DFT results

interstitial hydrogen in amorphous indium tungsten zinc oxide (In:W:Zn = 3:1:2) (q = -1, hydroxyl site: O coordinated by In (2.12 Å), In (2.29 Å), In (2.38 Å), next O 1.66 Å away from H) was studied in r2SCAN (remark: a learned potential made the glass; this method's wavenumbers just missed their lab check), where its harmonic O-H stretch wavenumber equals 3324 cm-1, its O-H bond length equals 0.982 Å and its Bader charge of H equals 0.60 e.